1. an O vacancy with added S near the interface of amorphous SiO2 on amorphous InGaZnO4 (model 2), 1.3 Å into the amorphous InGaZnO4 from interface 2: r2SCAN meta-GGA (remark: one site in one model; a metastable level in HSE06; the glass itself may hold the carrier; the same calculation in HSE06 missed its lab check) transition level above valence band of amorphous InGaZnO4 (+1/0) 0.23 eV
2. V_O near the a-Al2O3/a-InGaZnO4 interface, z = 5.1 Å into a-InGaZnO4 (z = 0 at interface 1), bonding neighbors: 2 Ga, 2 Zn: HISS (remark: one site in one model; one charge is only metastable; the glass itself may hold the carrier; includes a wider rearrangement of the stack; not converged with the cell's size; a lower structure may be missing; the same calculation in HSE06 missed its lab check) transition level above valence band of amorphous InGaZnO4 (+2/0) 3.86 eV